Calculated properties

| formula | symmetry | method | remark | result |
|---|---|---|---|---|
| Ta3O7F | Cmm2 | r²SCAN | - | theoretical density 8.43 g/cm^3; energy above the convex hull of competing phases -11 meV per atom; cohesive energy of the solid 7.22 eV atom⁻¹ |
| nickel silver oxide Ni<sub>2</sub>Ag<sub>15</sub>O<sub>3</sub> | P-3m1, trigonal | r²SCAN | the magnetic order is undecided | magnetic moment per atom 0.00 μB per atom |